Calculations on Co<sub>2</sub>B<sub>6</sub>O<sub>9</sub>ClF<sub>2</sub>(NO<sub>3</sub>) [R-3, No. 148] with r2SCAN+U+rVV10 yield a density of 3.13 g/cm³ and an energy above competing phases of 46 meV/atom. With r2SCAN meta-GGA, we obtain for Co$_9$NaSi$_4$ [No. 140] a bulk modulus of 178 GPa. With r2SCAN meta-GGA, we obtain for LaAu<sub>3</sub>Zn<sub>5</sub> [P2<sub>1</sub>/m, No. 11] a calculated band gap of 0.0 eV. Calculations on the (111) surface of RuCuZn2 [Fm-3m] with r2SCAN meta-GGA yield a surface energy of 1.9 J/m2. Calculations on SrCaMoTe4 [P2/m] with r2SCAN meta-GGA yield a density of 5.36 g/cm³, an energy above competing phases of 54 meV/atom, a cohesive energy of 3.86 eV/atom and a states at Fermi level of 0.10 per eV per atom. With r2SCAN meta-GGA, we obtain for the (110) face of ScIrTe [F-43m, No. 216] a work function of 3.6 eV. Calculations on Rh5As4P [Pnma] with r2SCAN+rVV10 yield a formation energy of -0.6 eV/atom. Calculations on the (01-15) face of Nb<sub>3</sub>V<sub>2</sub>Mn<sub>7</sub> [R3m, No. 160] with r2SCAN meta-GGA yield a surface energy of 2.4 J/m2. Calculations on CuFe<sub>5</sub>N<sub>4</sub> [P-4m2, No. 115] with r2SCAN meta-GGA yield a largest atomic moment of 3.13 μB, a magnetisation of 0.30 T, a size of the spin polarisation at Fermi level of 6 % and a lead of parallel spins over the best other order of -143 meV per magnetic atom. With r2SCAN meta-GGA, we obtain for ScGaO<sub>2</sub> [P2<sub>1</sub>/c, No. 14] a volume of 13 Å³/atom. With r2SCAN meta-GGA, we obtain for Sc<sub>10</sub>Mg<sub>2</sub>Co<sub>7</sub>B<sub>16</sub> [P6/mmm, No. 191] a shear modulus of 76 GPa and a Young's modulus of 196 GPa. Calculations on BaGa<sub>2</sub>TiO<sub>6</sub> [R-3m, No. 166] with r2SCAN meta-GGA yield a formation energy of -2.7 eV/atom.